According to Boltzmann transport with scattering in proportion to the density of states (r2SCAN's bands fitted to HSE06's, with spin-orbit coupling), CuAu3Ga2Al2Te8 [P-4] (temperature: 900, bands: hse06) has a S (undoped, T = 900 K, τ⁻¹ ∝ DOS) of -423 μV K⁻¹.
At the Boltzmann transport with scattering in proportion to the density of states (r2SCAN's bands fitted to HSE06's, without spin-orbit coupling) level, Bi4Au3La3 [No. 220] (temperature: 900, bands: hse06) shows a S (undoped, T = 900 K, τ⁻¹ ∝ DOS) of -415 μV K⁻¹.
At the scattering in proportion to the density of states in r2SCAN+U with spin-orbit coupling level, Tl2Ni2O7 [Fd-3m] (temperature: 900) shows a S (undoped, T = 900 K, τ⁻¹ ∝ DOS) of 105 μV K⁻¹.